{"compound": "cubic Au6SnSb", "space_group": "Fm-3m", "method": "mBEEF", "ΔEf [eV per atom]": 0.01}
{"compound": "orthorhombic In3P2Sb", "space_group": "Imm2", "method": "r2SCAN+SOC", "remark": "doubtful: it includes the strain energy of another functional's geometry", "ΔEf [eV per atom]": -0.30}